Compound & Space group & Case & Theory & Remark & Result \\
\hline
tetragonal In1 Pd6 W1 & P4/mmm, tetragonal & - & PBEsol & - & near-Fermi-level density of states (DOS, window half-width ≈ 0.4 eV) 0.643 states/eV per atom \\
SnGe4 & Cm & Bi substituting for Sn (site 1 of 2), 1 in 6 & PBEsol & - & near-Fermi-level density of states (DOS, window half-width ≈ 0.4 eV) 0.174 states/eV per atom \\
TiMo2Se6 & P3m1 & Sb substituting for Se (site 6 of 6), 1 in 24 & HSE06 & - & near-Fermi-level density of states (DOS, window half-width ≈ 0.4 eV) 0.220 states/eV per atom \\
Au3Cu & Pm-3m & Pd substituting for Cu, 25% Pd & OFR2 & - & near-Fermi-level density of states (DOS, window half-width ≈ 0.4 eV) 0.305 states/eV per atom \\
triclinic P2 Se1 Te1 Y2 & P-1, triclinic & - & AM05 & - & near-Fermi-level density of states (DOS, window half-width ≈ 0.4 eV) 0.230 states/eV per atom \\
Ta2WMoN4 & P2/m & - & MS-B86bl & - & near-Fermi-level density of states (DOS, window half-width ≈ 0.4 eV) 0.384 states/eV per atom \\
hexagonal Pb3 Se1 Zr5 & P63/mcm, hexagonal & neutral Zr-on-Pb antisite defect, 36-site supercell & SOGGA & - & near-Fermi-level density of states (DOS, window half-width ≈ 0.4 eV) 0.608 states/eV per atom \\
infinite-layer SrCuO2 & P4/mmm, tetragonal & Si incorporated on the Cu sublattice, 12.5% Si doping & r2SCAN & - & near-Fermi-level density of states (DOS, window half-width ≈ 0.4 eV) 0.242 states/eV per atom \\
rhombohedral Au2 Sn3 & R-3c, rhombohedral & - & HSEsol & - & near-Fermi-level density of states (DOS, window half-width ≈ 0.4 eV) 0.346 states/eV per atom \\
2H-niobium disulfide & P63/mmc, hexagonal & Re incorporated on the Nb sublattice, 25% Re doping & rev-vdW-DF2 & - & near-Fermi-level density of states (DOS, window half-width ≈ 0.4 eV) 0.644 states/eV per atom \\
L12 NbRu3 & Pm-3m, cubic & - & optB88-vdW & - & near-Fermi-level density of states (DOS, window half-width ≈ 0.4 eV) 1.116 states/eV per atom \\
β-mercury & - & - & MVS & doubtful & near-Fermi-level density of states (DOS, window half-width ≈ 0.4 eV) 0.285 states/eV per atom \\
orthorhombic Ag2 In1 & Pnma, orthorhombic & neutral C interstitial, 24-site supercell & r2SCAN & - & near-Fermi-level density of states (DOS, window half-width ≈ 0.4 eV) 0.265 states/eV per atom \\
monoclinic HfGe2 (hafnium digermanide) & C2/c, monoclinic & - & r2SCAN & - & near-Fermi-level density of states (DOS, window half-width ≈ 0.4 eV) 0.269 states/eV per atom \\
monoclinic Nb1 Pd1 S6 Ta1 & Cm, monoclinic & - & optB88-vdW & - & near-Fermi-level density of states (DOS, window half-width ≈ 0.4 eV) 0.155 states/eV per atom \\
rhombohedral Ir1 Mg4 Rh3 & R-3m, rhombohedral & - & optB86b-vdW & - & near-Fermi-level density of states (DOS, window half-width ≈ 0.4 eV) 0.794 states/eV per atom \\
trigonal Ba3 Hf2 O9 Y1 & P-3m1, trigonal & neutral Ba vacancy (site 1 of 2), 30-site supercell & r2SCAN & - & near-Fermi-level density of states (DOS, window half-width ≈ 0.4 eV) 0.863 states/eV per atom \\
MgScS2 & R-3m & neutral Mg vacancy, 28-atom cell & LDA & - & near-Fermi-level density of states (DOS, window half-width ≈ 0.4 eV) 0.411 states/eV per atom \\
Ba2Ga3Si & Fmmm & neutral Ga-on-Si antisite, 24-atom cell & r2SCAN & - & near-Fermi-level density of states (DOS, window half-width ≈ 0.4 eV) 0.463 states/eV per atom \\
tetragonal Mn1 Pt7 & I4/mmm, tetragonal & neutral Pt vacancy (site 1 of 3), 32-site supercell & HSE03 & - & near-Fermi-level density of states (DOS, window half-width ≈ 0.4 eV) 0.798 states/eV per atom; spin polarisation of the electronic states near the Fermi level -3.73 %; largest local spin magnetic moment μ_spin 4.456 μ_B \\
rhombohedral Fe1 Ga1 & R-3m, rhombohedral & - & SOGGA & - & near-Fermi-level density of states (DOS, window half-width ≈ 0.4 eV) 0.747 states/eV per atom; spin polarisation of the electronic states near the Fermi level -31.34 %; largest local spin magnetic moment μ_spin 2.076 μ_B \\
rhombohedral Ag1 Al4 Cu2 & R-3m, rhombohedral & Zn incorporated on the Al sublattice (next to 12 Al), 1-in-16 replacement & r2SCAN+SOC & - & near-Fermi-level density of states (DOS, window half-width ≈ 0.4 eV) 0.259 states/eV per atom \\
orthorhombic C4 N4 Nb1 Ta6 W1 & Fmm2, orthorhombic & - & r2SCAN & - & near-Fermi-level density of states (DOS, window half-width ≈ 0.4 eV) 0.427 states/eV per atom; ΔE_mix vs. Pmm2 Ta3NbC2N2 and Pmm2 Ta3WC2N2 -2.120 meV per atom \\
rhombohedral Al7 Nb6 & R-3m, rhombohedral & - & HSE03 & - & near-Fermi-level density of states (DOS, window half-width ≈ 0.4 eV) 0.514 states/eV per atom \\